Simulation summary

| crystal | symmetry | theory | result |
|---|---|---|---|
| Cu10Mn2Fe3Sn5S20 | I222 | r²SCAN | effective mass of electrons along the crystallographic a axis 1.3 mₑ; c-axis electron effective mass 3.6 mₑ; me*[010] 14 mₑ |
| TlHgBr3 | P21/m | r2SCAN+rVV10 | electron effective mass perpendicular to the bc plane 0.48 mₑ; me*[010] 0.60 mₑ; c-axis electron effective mass 1.0 mₑ |
| triclinic MoSe₆ICl₆ | P1̄ | r2SCAN+U+rVV10 | electron effective mass along a direction 24° from [11̄0] 2.9 mₑ; electron effective mass at 17° from the normal to the ab plane 4.0 mₑ; electron effective mass along a direction 23° from [110] 16 mₑ |
| triclinic Tm₃CuO₆ | P1̄ | r²SCAN | electron effective mass at 11° from the b axis 1.1 mₑ; effective mass mn* for electrons 17° away from the c axis 3.0 mₑ; mn* at 16° to the bc-plane normal 6.6 mₑ |
| alpha-Cs₃Sb₂Cl₉ | P3̄m1 | r2SCAN+rVV10 | in-plane (ab) electron effective mass 0.98 mₑ; c-axis electron effective mass 0.63 mₑ |
| tetragonal CaMgMo₂O₈ | I4̄m2 | r²SCAN | in-plane (ab) electron effective mass 1.6 mₑ; c-axis electron effective mass 1.3 mₑ |
| tetragonal Ag₂SnCl₄ | I4₁/amd | r2SCAN+rVV10 | in-plane (ab) electron effective mass 0.70 mₑ; c-axis electron effective mass 1.4 mₑ |
| monoclinic RbPb₂VCl₈ | P2/m | r2SCAN+U+rVV10 | c-axis electron effective mass 27 mₑ; me*[010] 32 mₑ |